Computed values

At the r²SCAN level, Au3Ga2B (Pmm2) (on the lattice of Ir3Ga2B) shows an avg. NN distance rNN of 2.386 Å and a mean first-shell distance at the Au site of 2.583 Å.

According to r²SCAN, MgRh2In (Fm-3m) (on the lattice of MgNi2In) has an avg. NN distance rNN of 2.649 Å and a mean distance between the rhodium site and the 8 closest atoms of 2.649 Å.

According to r²SCAN, orthorhombic Ba-Pt-Ag compound Ba6PtAg (Amm2) (on the lattice of Ca6PtAg) has an avg. NN distance rNN of 3.169 Å and a mean first-shell distance at the Ba site of 3.187 Å.

At the r²SCAN level, cubic Ti-Pd-Ag compound Ti2PdAg (Fm-3m) (on the lattice of Sc2PdAg) shows an avg. NN distance rNN of 2.907 Å and a mean distance between the titanium site and the 8 closest atoms of 2.907 Å.

At the HSE06 level, tetragonal AlBP2 (P-4m2) (on the lattice of AlBAs2) shows an avg. NN distance rNN of 2.241 Å and a mean distance between the phosphorus site and the 4 closest atoms of 2.274 Å.

At the r²SCAN level, trigonal AlBInP3 (P3m1) (on the lattice of InAlBAs3) shows an avg. NN distance rNN of 2.293 Å and a mean first-shell distance at the P site of 2.417 Å.

According to r²SCAN, tetragonal Ti-V-Co-Bi compound TiVCo2Bi2 (P-4m2) (on the lattice of TiVCo2Sb2) has an avg. NN distance rNN of 2.525 Å and a mean distance between the bismuth site and the 4 closest atoms of 2.526 Å.

According to r²SCAN, tetragonal yttrium hafnium zirconium nitride (YHfZr2N) (P4/mmm) (on the lattice of ScHfZr2N) has an avg. NN distance rNN of 2.447 Å and a mean distance between the yttrium site and the 12 closest atoms of 3.218 Å.